Calculated properties

Within PBE0-D3(BJ)//ωB97X-D3(BJ), the gas-phase reaction TiCl4 + Si(CH3)(OSiH3)3 → Ti(CH3)Cl3 + SiCl(OSiH3)3 (second reactant: a molecular model of a methyl; surface modeled: a low-k organosilicate) (remark: not checked against measurements) is found to have a H(products) − H(reactants) at 298 K of 66.4 kJ/mol.

the NiSi₂ (331) surface [Fm-3m] (outer planes as cut: Si/Si/Ni/Si at depths of 0.0/0.6/0.9/1.2 Å) was studied in RPBE//rev-vdW-DF2 (remark: not checked against measurements), where its surface energy γ (at mid-range chemical potentials) equals 1.11 J m-2.

Al_Sc in C-type Sc₂O₃ (global-minimum configuration found for each charge state) was studied in DFT-r2SCAN (remark: the supercell may bias an open shell's anisotropy; not checked against measurements), where its lowest eigenvalue of the elastic dipole tensor in charge state +1, with the Fermi level at the VBM (positive for lattice expansion) equals -9.1 eV, its P_2 (principal elastic dipole components ordered P_1 ≤ P_2 ≤ P_3, positive = expansive), q = +1, E_F = E_VBM equals -7.5 eV and its highest principal component of the elastic dipole tensor, P_max (charge state +1, Fermi level at the valence band maximum, positive for expansion of the host) equals -4.7 eV.

La-doped wurtzite Al₀.₆₇Sc₀.₃₃N with La on 8.33% of cation sites ((0001) film, -2% biaxial strain, one Al₂₈Sc₁₆La₄N₄₈ SQS) was studied in DFT-r2SCAN (remark: not checked against measurements), where its a-axis length equals 3.267 Å and its lattice constant c equals 5.223 Å.